Simulation summary

crystal & space group & case & theory & result \\
\hline
KBaBiO₄ & I4mm, #107 & - & HSE06 & calculated energy gap 2.49 eV \\
U₂GaAl₃ & R3̄m, #166 & (0001)-oriented surface & r2SCAN & workfunction 3.21 eV \\